Within ωB97M-V/SMD//B3LYP-D4 with no outer waters, [MoO(NO3)(OH)2(H2O)2]⁰(aq) (distorted octahedral, doublet, ligand bound by 1 O; ligand, in any protonation state: nitrate) is found to have a Mo–ligand Wiberg bond order (O donor) of 0.35, a Mo–oxo Wiberg bond index of 1.90, a smallest Mo–O(hydroxide) Wiberg bond index (WBI) of 0.78, a max Wiberg BO for Mo–hydroxo bonds of 0.81, a smallest Mo–O(water) Wiberg bond index (WBI) of 0.18 and a largest Mo–water Wiberg bond order of 0.28.